Al<sub>3</sub>Ti in I4/mmm, vacancy–H complex (V<sub>Ti</sub>–H<sub>i</sub>), D022 structure by r²SCAN (remark: not checked against measurements) -> E<sub>f</sub> − E<sub>f</sub>,min for H sites, Al-rich limit bounded by zero native defect formation energy 0.54 eV, E<sub>f</sub> − E<sub>f</sub>,min for H sites, Ti-rich limit bounded by zero native defect formation energy 2.53 eV, formation energy above that of the most favorable H site, for chemical potentials at the middle of their allowed range 1.53 eV